r2SCAN on r2SCAN+rVV10 geometries run on OH-terminated amorphous HfO2 (6.7 OH nm⁻²), surface Hf atom (bonded to 6 O, and to O of the adsorbate; 2.3 Å below the adsorbate-free surface's top heavy atom; one of 2 alike) beside intact adsorbed MeCHO, surface coverage 0.84 nm⁻² (remark: one small patch, and a learned potential made the glass; a bond of the surface opens) finished: Bader charge on Hf in the ground state = 2.67 e, Bader atomic charge q(Hf) in the core-hole final state, hole charge counted = 2.82 e, full span of initial-state Hf 4f7/2 XPS shifts within the set of like atoms (highest − lowest) = 0.20 eV
rev-vdW-DF2 run on P in place of one Si atom 2.3 Å below the Mo/Si-terminated tetragonal MoSi2(110) surface finished: vertical offset of P above the highest atoms of the clean substrate = -2.26 Å, displacement Δr of P from its nominal lattice site = 0.03 Å, closest phosphorus–molybdenum contact distance = 2.43 Å, closest phosphorus–silicon contact distance = 2.61 Å, net Bader charge of P = -0.67 e, max. host atom displacement = 0.07 Å
LC-ωPBE-D3(BJ)/SMD//B3LYP-D4 run on the aqueous cleavage of the Si-H bond of Si(BH3⁻)(SiH3)(OH)-H (a cluster model of silicon with boron) by OH⁻, 3 further explicit waters, etchant at 1 mol/L, associative path (remark: this method missed its lab check; continuum solvation is poor at so high a charge) finished: G(product complex) − G(separated reactants) at 25 °C = -54.9 kJ mol⁻¹
HSE06-D3(BJ)//r2SCAN+rVV10 run on α-cristobalite SiO2(101) with 4.9 single Si-OH groups per nm², etch step (*O)3Si(OH) + HF(g) → (*O)2SiF(OH) + *OH (HF breaking the Si-O back bond), 1.63 nm² slab cell (remark: r2SCAN+rVV10 missed its lab check on barriers; a higher saddle may lie on the way) finished: ΔE‡ relative to the adsorbed state = 1.43 eV, transition-state energy relative to the separated reactants = 0.76 eV, reverse activation energy = 0.58 eV